Simulation summary

Task: estimate the ωB97M-V//PBE0-D3(BJ) result for gaseous Cu(hfac)2(PMe3) (hfac: hexafluoroacetylacetonato).
Answer: ground-state 2S+1 2

Task: estimate the ωB97M-V//ωB97X-D3(BJ) result for gaseous Mo(CO)5(PMe3)⁻ (anion of: pentacarbonyl(trimethylphosphine)molybdenum) (remark: more diffuse functions might bind the anion more; the ion is at best metastable).
Answer: 2S+1 (ground state) 2

Task: estimate the ωB97M-V//PBE0-D3(BJ) result for gaseous ReCl3 (remark: a ground state's spin is unsure).
Answer: ground-state 2S+1 5

Task: estimate the ωB97M-V//PBE0-D3(BJ) result for gaseous Mo(acac)3 (acac: acetylacetonato).
Answer: ground-state 2S+1 4

Task: estimate the ωB97M-V//ωB97X-D3(BJ) result for gaseous Au(NH3)⁺ (cation of: amminegold).
Answer: 2S+1 (ground state) 1

Q: What does ωB97M-V//ωB97X-D3(BJ) give for gaseous CoOI2⁻ (anion of: diiodooxocobalt)?
A: The 2S+1 (ground state) is 5.

Q: What does ωB97M-V//ωB97X-D3(BJ) give for gaseous IrOF3⁻ (anion of: trifluorooxoiridium) (remark: a ground state's spin is unsure)?
A: The 2S+1 (ground state) is 4.

Task: estimate the ωB97M-V//ωB97X-D3(BJ) result for gaseous RuCl(CO)⁺ (cation of: carbonylchlororuthenium).
Answer: 2S+1 (ground state) 3

Task: estimate the ωB97M-V//ωB97X-D3(BJ) result for gaseous Mo(dmae)⁺ (cation of: (2-dimethylaminoethoxo)molybdenum).
Answer: 2S+1 (ground state) 5

Task: estimate the ωB97M-V//ωB97X-D3(BJ) result for gaseous IrF5 (remark: a ground state's spin is unsure).
Answer: multiplicity of the electronic ground state 3

Task: estimate the ωB97M-V//ωB97X-D3(BJ) result for gaseous Sc(NH2)2⁻ (anion of: diamidoscandium).
Answer: 2S+1 (ground state) 1

Task: estimate the ωB97M-V//PBE0-D3(BJ) result for gaseous W(C6H6)(CO)3.
Answer: ground-state 2S+1 1